Computed values

| Crystal | Space group | Case | Method | Remark | Result |
|---|---|---|---|---|---|
| Al2Y | Fd-3m | 0.2 at.% excess Al | RPBE + transition-state theory with r2SCAN vibrations | the same calculation in r2SCAN missed its lab check on diffusion in compounds; a lower path may exist | -d ln D/d(1/kBT) at 300 °C, D being the net-transport (not tracer) diffusivity of Y 1.10 eV; log10 of the mass-transport (non-tracer) diffusion coefficient of Y in cm²/s at 100 °C -19.7; log10 of the mass-transport (non-tracer) diffusion coefficient of Y in cm²/s at 300 °C -14.6; log10 of the mass-transport (non-tracer) diffusion coefficient of Y in cm²/s at 400 °C -13.1 |
| YSi | Cmcm | stoichiometric crystal | r2SCAN + transition-state theory with r2SCAN vibrations | this method missed its lab check on diffusion in compounds; a lower path may exist | diffusion activation energy Q of Y along [100] for net transport, not tracer diffusion, at 300 °C 4.24 eV; log10 D_Y (cm²/s) at 100 °C, ∥ a, net transport, not tracer -57.7; log10 D_Y (cm²/s) at 300 °C, ∥ a, net transport, not tracer -37.7; log10 D_Y (cm²/s) at 400 °C, ∥ a, net transport, not tracer -32.2; D0 of Y along the a axis for net transport (not tracer diffusion) 0.4 cm²/s; ΔV* for Y diffusion ∥ a (net transport, not tracer) 1.18 atomic volumes |
| Al3Y | P63/mmc | 0.2 at.% excess Y | PBEsol + transition-state theory with r2SCAN vibrations | the same calculation in r2SCAN missed its lab check on diffusion in compounds; a lower path may exist | local Arrhenius slope −kB ∂ln D/∂(1/T) at 300 °C for net-transport, non-tracer D of Y within the basal plane 2.35 eV; common logarithm of the basal-plane net-transport diffusivity (not the tracer value) of yttrium in cm²/s at 100 °C -34.7; common logarithm of the basal-plane net-transport diffusivity (not the tracer value) of yttrium in cm²/s at 300 °C -23.7; common logarithm of the basal-plane net-transport diffusivity (not the tracer value) of yttrium in cm²/s at 400 °C -20.6 |